{"formula": "Ag2BiCu4O8", "sg": "Cmmm", "xc": "r²SCAN", "bulk modulus [GPa]": 112}